First-principles data

GeC (germanium carbide) (space group P3m1, No. 156), aluminum replacing germanium (Al_Ge) (site 5 of 5), 1-in-15 replacement
functional: PBEsol
substitution energy E_sub: 0.27 eV

θ-tantalum nitride, lutetium replacing tantalum (Lu_Ta), 1-in-18 replacement
functional: PBEsol
substitution energy E_sub: 0.99 eV

Heusler TiPd2Al (space group Fm-3m, No. 225), molybdenum replacing titanium (Mo_Ti), 1-in-8 replacement
functional: LDA
remark: doubtful: it includes the strain energy of another functional's geometry
substitution energy E_sub: 2.24 eV

trigonal Na3InCl6, bromine replacing chlorine (Br_Cl), 1-in-24 replacement
functional: r2SCAN+rVV10
remark: doubtful: it includes the strain energy of another functional's geometry
substitution energy E_sub: 0.39 eV

platinum palladium nickel silicide PtPd3Ni4Si8 (space group Pm, No. 6), cobalt replacing nickel (Co_Ni) (10-fold site), 1-in-8 replacement
functional: PBEsol
substitution energy E_sub: -0.24 eV

Be2GeSiP4 (space group I-4, No. 82), tin replacing phosphorus (Sn_P), 1-in-16 replacement
functional: revTPSS
remark: doubtful: it includes the strain energy of another functional's geometry
substitution energy E_sub: 2.23 eV

SrIn2O4 (strontium indate) (space group Fd-3m, No. 227), sulfur replacing oxygen (S_O), 1-in-16 replacement
functional: r2SCAN
substitution energy E_sub: 2.01 eV

tetragonal SrHfO3 (space group I4/mcm), Bi substituting for Hf, 1 in 8
functional: r2SCAN+rVV10
substitution energy E_sub: 9.32 eV

MgPd4Sn2 intermetallic (space group R-3m, No. 166), copper replacing palladium (Cu_Pd) (5-fold site), 1-in-16 replacement
functional: HSE06
remark: doubtful: it includes the strain energy of another functional's geometry
substitution energy E_sub: 1.12 eV

titanite-type CaGe2O5 (space group C2/c, No. 15), niobium replacing germanium (Nb_Ge) (6-fold site), 1-in-8 replacement
functional: vdW-DF2
remark: doubtful: it includes the strain energy of another functional's geometry
substitution energy E_sub: -4.23 eV

NbCo2Cu intermetallic (space group Fm-3m, No. 225), silver replacing copper (Ag_Cu), 1-in-8 replacement
functional: LAK
remark: doubtful: it includes the strain energy of another functional's geometry
substitution energy E_sub: 1.28 eV

CdZn7S5Se3 (space group P3m1, No. 156), nitrogen replacing sulfur (N_S) (site 2 of 5), 1-in-15 replacement
functional: PBEsol
substitution energy E_sub: 3.33 eV

KNaNb2O6 (potassium sodium niobate) (space group Pm, No. 6), lithium replacing potassium (Li_K), 1-in-4 replacement
functional: PET-OMAD-S (machine-learned potential)
substitution energy E_sub: 0.21 eV

tantalum tungsten molybdenum sulfide Ta2WMoS8 (space group P3m1, No. 156), antimony replacing tantalum (Sb_Ta) (site 1 of 2), 1-in-6 replacement
functional: HSE06
remark: doubtful: it includes the strain energy of another functional's geometry
substitution energy E_sub: 5.50 eV

D019 MoIr3, copper replacing iridium (Cu_Ir), 1-in-18 replacement
functional: SevenNet-0 (machine-learned potential)
substitution energy E_sub: 0.79 eV

H-phase Ti2AlC, ruthenium replacing aluminum (Ru_Al), 1-in-8 replacement
functional: PET-OMat-S (machine-learned potential)
substitution energy E_sub: 1.13 eV

fluorite-type CoSi2 (space group Fm-3m), Sb substituting for Co, 1 in 8
functional: r2SCAN
remark: doubtful
substitution energy E_sub: 4.26 eV

LaScB2O6 (space group R-3, No. 148), strontium replacing lanthanum (Sr_La), 1-in-4 replacement
functional: r2SCAN
substitution energy E_sub: 4.00 eV

palladium selenide Pd3Se8 (space group R-3, No. 148), nickel replacing palladium (Ni_Pd), 1-in-9 replacement
functional: vdW-DF2
remark: doubtful: it includes the strain energy of another functional's geometry
substitution energy E_sub: 0.21 eV

Au3Zn intermetallic (space group P-6m2, No. 187), cadmium replacing zinc (Cd_Zn), 1-in-9 replacement
functional: HSE06
remark: doubtful: it includes the strain energy of another functional's geometry
substitution energy E_sub: 0.32 eV

AsP (space group R-3m, No. 166), sulfur replacing phosphorus (S_P), 1-in-26 replacement
functional: rMS-RPBEl
remark: doubtful: it includes the strain energy of another functional's geometry
substitution energy E_sub: 1.22 eV

ordered Ga0.25Al0.75Sb (space group I-42m, No. 121), bismuth replacing antimony (Bi_Sb), 1-in-20 replacement
functional: MS1
remark: doubtful: it includes the strain energy of another functional's geometry
substitution energy E_sub: 0.55 eV

W3MoS3Te5 (space group P1, No. 1), phosphorus replacing sulfur (P_S) (site 3 of 3), 1-in-6 replacement
functional: rVV10
substitution energy E_sub: 1.25 eV

titanium gallium germanide Ti4GaGe7 (space group C2, No. 5), lead replacing germanium (Pb_Ge) (site 1 of 5), 1-in-28 replacement
functional: PBEsol
substitution energy E_sub: 1.63 eV

L12 trinickel silicide, lead replacing silicon (Pb_Si), 1-in-8 replacement
functional: PET-OMAD-S (machine-learned potential)
substitution energy E_sub: 3.18 eV

potassium lithium gallium arsenide K2LiGaAs2 (space group Cmce, No. 64), lead replacing gallium (Pb_Ga), 1-in-4 replacement
functional: LDA
remark: doubtful: it includes the strain energy of another functional's geometry
substitution energy E_sub: 1.50 eV

tetradymite-type Bi2Se2Te, arsenic replacing bismuth (As_Bi), 1-in-14 replacement
functional: r2SCAN
remark: doubtful: it includes the strain energy of another functional's geometry
substitution energy E_sub: 0.88 eV

Cd2SnO4 (cadmium stannate) (space group Pbam, No. 55), carbon replacing oxygen (C_O) (5-fold site), 1-in-16 replacement
functional: r2SCAN
substitution energy E_sub: 7.51 eV

Nb3In intermetallic (space group P4/mmm, No. 123), mercury replacing indium (Hg_In), 1-in-8 replacement
functional: PBEsol
substitution energy E_sub: 0.23 eV

W2OF8 (space group C2/m, No. 12), tantalum replacing tungsten (Ta_W), 1-in-6 replacement
functional: HSE06
remark: doubtful: it includes the strain energy of another functional's geometry
substitution energy E_sub: -3.68 eV

A15 V3Au, lanthanum replacing vanadium (La_V), 1-in-24 replacement
functional: PBEsol
substitution energy E_sub: 2.43 eV

zirconium zinc nitride Zr6ZnN (space group P-1, No. 2), niobium replacing zirconium (Nb_Zr) (13-fold site), 1-in-18 replacement
functional: r2SCAN
substitution energy E_sub: 0.55 eV